{"formula": "the transition state for diffusion of Cl into the Ni-terminated δ-Ni2Si(100) surface", "case": "axes b < a < c, 1.9 Cl atoms/nm², between its most stable site on the surface and that 2.15 to 4.3 Å deep", "xc": "rev-vdW-DF2", "remark": "a whole plane shifted sideways, so it may depend on the slab's size; the saddle leads to a state with a displaced host atom", "h_Cl above the clean-surface top atomic plane [Å]": -4.37, "nearest Cl–Ni separation [Å]": 2.12, "nearest Cl–Si separation [Å]": 2.15, "atoms-in-molecules (AIM) charge of chlorine [e]": -0.79}